Compound; Symmetry; Case; Functional; Remark; Result
gas-phase reaction RuCp2 + SiF(OSiH3)3 → RuCpF + Si(OSiH3)3(cyclo[CHCHCHCHCH]); -; "second reactant: a molecular model of a fluoride; surface modeled: silica"; ωB97X-D3(BJ); -; "transition-state entropy at 298 K and 1 bar (relative to the separated reactants, singlet path, step 2 of 2) -210.8 J/(mol K); zero-point contribution to the transition-state enthalpy (relative to the separated reactants, singlet path, step 2 of 2) 3.1 kJ/mol"
SiO2 on Si(110); -; "Si atom (bonded to 3 Si at 2.35 to 2.40 Å; 2.2 Å from the defect's centre; 4.6 Å into the Si from the interface) at a Si vacancy (charge -1; spin moment 1 μB; 4.8 Å into the Si from the interface) in a stack"; PBEsol ΔSCF on HSE06 geometries; "atoms' shifts narrowly missed their lab check; one small model of the interface; the mean of any spin-split line; includes a move of the unpaired electrons, which photoemission may not show; the frozen core made Si's shifts 12% too large in test molecules"; core-level Si 2p binding-energy shift (relative to the same atom without the defect) -0.81 eV
FSG (SiOF) with 7 at.% F (modeled as Si₃₆F₈O₆₈); -; reaction Si-O + HF → Si-F + H-O of one molecule with one Si-O bond, at one 1.62 Å bond picked as typical, with the attacked Si bonded to 4 O, and the leaving O to 2 Si at an angle of 150° to the bond, in the product; r2SCAN+rVV10; the glass is a bond-switching model; "distance from the attacked Si to the leaving O 3.10 Å; distance from the attacked Si to the molecule's F 1.58 Å; distance from the molecule's F to the transferred H 3.39 Å; distance from the leaving O to the transferred H 0.97 Å"
rutile GeO₂; -; H interstitial (Hᵢ); DD-RSH-CAM; this method missed its lab check; "highest stable charge 1 e; lowest stable charge 0.00 e"
gas-phase reaction Zn(Me-amd)2 → Zn(Me-amd) + Me-amd; -; Me-amd: N,N'-dimethylacetamidinato; PBE0-D3(BJ); not checked against measurements; "bond dissociation enthalpy at 298 K 344.0 kJ/mol; reaction entropy at 298 K and 1 bar 191 J/(mol K)"
a 5-atom Cu cluster on bare GaN(10-10); -; unreacted with the surface; rev-vdW-DF2; the same calculation in r2SCAN+rVV10 missed its lab check; energy of the heaped or upright form less the flat-lying form 0.17 eV
the aqueous cleavage of the Si-Si bond of SiHF-Si on an edge of a ten-atom cage cut from silicon and capped with H, as on a (100) face (a cluster model of silicon) by HF2⁻; -; 3 further explicit waters, etchant at 1 mol/L, associative path; r2SCAN-D4/SMD//B3LYP-D4; this method missed its lab check; "Gibbs energy of the reactant complex relative to the separated reactants (25 °C) 20.7 kJ/mol; Gibbs energy of the intermediate relative to the separated reactants (adduct, 25 °C) 14.8 kJ/mol; Gibbs energy of the second transition state relative to the separated reactants (Si-F forms, Si-Si breaks and 2 H transfers, 25 °C) 60.3 kJ/mol; Gibbs energy of the product complex relative to the separated reactants (25 °C) -81.2 kJ/mol"
an isolated pair of neutral Mg and Pb atoms; -; lowest electronic state found, classical scattering by the repulsive part of the potential, by centre-of-mass energy; scalar-relativistic ωB97M-V; not checked against measurements; "momentum-transfer cross section (at 100 eV) 4.14 Å²; momentum-transfer cross section (at 300 eV) 2.51 Å²; momentum-transfer cross section (at 1000 eV) 1.28 Å²; momentum-transfer cross section (at 3000 eV) 0.637 Å²"
solid Ru2(C5H4Me)2(CO)4; -; molecular crystal, space group P21/c, 2 formula units per primitive cell; rev-vdW-DF2; -; "density 2.068 g/cm³; lattice constant along the unique axis 11.897 Å"
O3 W1; P2₁/c, monoclinic; P substituting for O (P_O), on the 4e site with 2 W neighbours at a mean 1.97 Å; r2SCAN with HSE06 band edges; "a lower state may be missing; a further charge may be stable; this method missed its lab check"; "highest stable charge 3 e; lowest stable charge 2 e"
uncharged 180° domain wall in an NbOI2-type monolayer of NbOCl2; -; at +2% strain along the metal-oxygen chain axis with the other axis held, started between two pairs of chains, two walls per 4 cells; LDA; "not checked against measurements; the wall may be at a saddle, and functionals differ widely"; "wall energy (negative if stripes are preferred) 0.49 meV/Å; wall width (from the steepest gradient between rows) 3.7 Å; peak polar displacement between the walls as a share of the uniform layer's 1"
α-cristobalite SiO2(101) with 4.9 Cl per nm²; -; recoil ejection of Cl from the surface, kick along the outward normal to the Cl atom, which has 1 Cl-Si bond to the surface and is outermost, 1.63 nm² cell at 0 K, one trajectory after a recoil of 5.918 eV; r2SCAN molecular dynamics; -; "rise of the Cl (at 9.56 fs) 0.52 Å; rise of the Cl (at 21.3 fs) 1.05 Å; rise of the Cl (at 36.59 fs) 1.57 Å; rise of the Cl (at 54.59 fs) 2.01 Å; rise of the Cl (at 84.59 fs) 2.54 Å"
Cu substituting for Si at the Σ5 (001) twist grain boundary in diamond-cubic Si; -; charge 0, one solute atom per 1.48 nm²; DD-PBE0; not checked against measurements; segregation energy from a substitutional site in bulk Si (negative if bound) (most stable site) -1.10 eV
antiparallel bilayer of MoSi2N4 in AbBcBbA BaAcAaB stacking; -; sites lettered from the bottom, anions in capitals; optB86b-vdW; "not checked against measurements; sensitive to the choice of valence shells"; interlayer spacing between the facing atomic planes 2.888 Å
Si substituting for Co at the coincidence interface of B20 CoSi(001) with Ti(0001); -; one antisite atom per 1.15 nm², matched at 6:15 surface cells, rotated by 0°, Ti strained by 3.4% and -0.5%; r2SCAN; "not checked against measurements; an idealized interface, with no sites tried inside the Ti; the partner has distorted; a lower, rearranged form isn't counted; may not be fully relaxed; the host has moments that may be an artifact; the interface was relaxed in a higher electronic state"; segregation energy from a substitutional site in bulk CoSi (negative if bound) (most stable site) -2.18 eV
monoclinic HfO2; P21/c; P on O's site, on the O site with 3 Hf neighbours at a mean 2.08 Å, net spin 1 μB at charge +6 and 0 μB at charge +5, in a metastable form at charge +5; HISS; "it has rearranged away from the named sites; one charge is never the lowest (negative U); an unsure charge correction; such values missed their lab check"; vertical emission energy if radiative (electron capture at charge +6) 2.24 eV
one Ru atom on free-standing nanoporous graphene with a pore made by removing one carbon hexagon, its 6 rim atoms replaced by N; -; where it lands; r2SCAN+rVV10; -; "Bader charge of Ru 0.97 e; shortest Ru-N distance 2.29 Å"
*CH₃C(CH₂)NCCH₃ → *CH₃CNC(CH₂)CH₂ + *H on theta-CuAl₂(001) (Al-terminated); -; -; RPBE//rev-vdW-DF2; not checked against measurements; reaction energy (each species adsorbed separately) 0.29 eV
gaseous OsS2; -; name: osmium disulfide; ωB97X-D3(BJ); -; "Os-S distance (center to ligand) 2.042 Å; S-Os-S angle 122 degrees"
Ru; P6₃/mmc, hexagonal; Al randomly substituted for Ru, 6.2 per 100 lattice sites, atoms at rest, averaged over directions; r2SCAN + Kubo-Greenwood on PBEsol geometries; not checked against measurements; "residual resistivity 42.8 μΩ cm; residual resistivity per defect concentration 6.8 μΩ cm per % of sites"
Cl substituting for Co at the Σ3 (112)[1-10] symmetric tilt grain boundary in fluorite CoSi2; -; substituting for Co 3.2 Å from the boundary plane, one solute atom per 1.04 nm²; r2SCAN; not checked against measurements; segregation energy from a substitutional site in bulk CoSi2 (negative if bound) 0.81 eV
amorphous In-Ga-Zn oxide (In:Ga:Zn = 2:1:2); -; "O atom (of a hydroxyl; neighbours Zn at 2.01 Å (which has 5 O), In at 2.25 Å (4 O); H at 0.981 Å; 0.98 Å from the defect) at interstitial H (charge -1; as a hydroxyl; nearest metals Zn at 2.4 Å, Zn at 2.4 Å, Zn at 2.6 Å, In at 2.9 Å and In at 3.0 Å)"; LAK on r2SCAN geometries; "such values missed their lab check; a learned potential made the glass; it may ionize in a larger cell; metals trap two of the electrons, and in HSE06 such forms are almost never as stable as charge +1; includes a lasting rearrangement of the glass; the sign means little, as η is near 1"; "quadrupole coupling C_Q of ¹⁷O -5.97 MHz; field-gradient asymmetry η 0.85"
gas-phase dissociation InMe2(O2CH) → InMe2 + O2CH; -; -; PBE0-D3(BJ)//ωB97X-D3(BJ); not checked against measurements; bond dissociation energy at 0 K 4.46 eV
gas-phase reaction Al(CH3)I2 → AlI + CH3I; -; -; PBE0-D3(BJ); the same calculation in ωB97M-V missed its lab check on main-group barriers; "activation enthalpy at 298 K (one step) 369.1 kJ/mol; activation entropy at 298 K and 1 bar (one step) 13 J/(mol K)"